Computed values

We ran GGA-PBEsol on Y2CrN (No. 166) (-1.5% biaxial strain in the (0001) plane) and found that its magnetic moment per atom is 0.82 μB/atom.

When TaRu2 (No. 139) is calculated with GGA-PBEsol, the electronic DOS in a window of about ±0.2 eV centered on the Fermi energy is 0.857 states/eV per atom, the Fermi-surface average of vF is 4.022 10⁵ m/s, the unscreened plasma energy averaged over polarisation directions is 5.651 eV, the ħω_p,ab is 6.458 eV, the intraband plasma frequency ωp (E ∥ c) is 3.518 eV and the direction-averaged resistivity scaling figure of merit (ρ0λ) is 8.283 10⁻¹⁶ Ω m².

When t-hafnia (+5.4% shear strain between [001] and [110]) is calculated with PET-MAD-S 1.6 (machine-learned potential) (remark: without LO-TO splitting), the highest optical phonon frequency at Γ is 689 cm⁻¹. In the lab, unstrained HfO2 (monoclinic, P21/c) shows a highest zone-centre phonon of 774 cm⁻¹ (highest Raman-active mode, Raman spectroscopy).

When Ga4AsPSb2 (No. 82) (+1.5% uniaxial strain along [100], other dimensions held) is calculated with r²SCAN (remark: without LO-TO splitting), the highest optical phonon frequency at Γ is 334 cm⁻¹.

We ran r²SCAN on In3Al2P3As2 (No. 44) (on the lattice of In3Ga2P3As2) (remark: without LO-TO splitting) and found that its highest optical phonon frequency at Γ is 416 cm⁻¹.

We ran PET-OMat-S (machine-learned potential) on Ti3RuCd2 (No. 123) and found that its single-crystal elastic constant C44 is 63.25 GPa, its νH is 0.326, its longitudinal wave speed cL in a polycrystal is 4.800 km/s, its S-wave velocity of the polycrystalline material is 2.442 km/s and its elastic Debye temperature θD is 313.2 K.

When Sc4As3Se (No. 221) is calculated with optB86b-vdW, the formation energy from the elements is -1.53 eV per atom.

When AlBN2 (Pmn21) is calculated with r²SCAN, the volume is 8.0 Å³ per atom.

We ran TASK on PbHg2MgTe4 (No. 82) (on the lattice of CdHg2MgTe4) and found that its calculated band gap is 1.39 eV.

When BaGaAlSe4 (P4/nbm) is calculated with GGA-PBEsol, the conduction-band effective mass is 0.31 m_0.

When NbRuIrMo (No. 47) is calculated with LDA, the electronic DOS in a window of about ±0.2 eV centered on the Fermi energy is 1.027 states/eV per atom and the Fermi-surface average of vF is 5.242 10⁵ m/s.

When SnC (P3m1) (+0.8% biaxial strain in the (0001) plane) is calculated with r2SCAN+D3(BJ)-ATM (remark: doubtful), the average electronic part of the relative permittivity is 9.555 and the orientationally averaged refractive index in the long-wavelength limit is 3.091.

We ran AM05 on Ga2AlBN4 (R3m) and found that its volume is 9.8 Å³ per atom.

We ran HSE06 on BaSrScNbO6 (No. 8) and found that its calculated minimum vertical band gap is 4.409 eV.

We ran GGA-PBEsol on V2Nb2CN3 (No. 38) and found that its elastic Debye temperature θD is 819.4 K.

When Ba2CaH6 (Fm-3m) is calculated with HSE06, the volume is 17.0 Å³ per atom.